We ran r2SCAN+rVV10 on Im3̄m Ta (110) deposited on P2₁2₁2₁ BaSiO₃ (001) (remark: this method failed a lab check: work of separation) and found that its ideal work of separation (W_sep) is 1.08 J m⁻².
We ran r2SCAN+rVV10 with HSE06 band edges on the R3̄m Bi₂GeTe₄ (0001)/Pnma MoO₃ (100) interface and found that its valence band offset ΔE_v (positive if lower in the substrate) is 3.07 eV and its conduction band offset ΔE_c (positive if lower in the substrate) is 0.207 eV.
When Fm-3m NiSi2(111) on I4/mcm CoSn2(100), fit 2 is calculated with r2SCAN+rVV10, the ideal work of separation (W_sep) is 1.65 J m⁻², the shortest interatomic distance across the interface is 2.26 Å and the interfacial contact potential is -0.0272 eV.
We ran DFT-r2SCAN on Y₂CuAl₃ [Cm, no. 8] and found that its density ρ is 4.40 g/cc, its signed distance to the hull of all other phases (positive above) is 32 meV atom⁻¹, its cohesive energy (E_coh) is 4.32 eV atom⁻¹ and its density of states at the Fermi energy is 0.48 per eV per atom.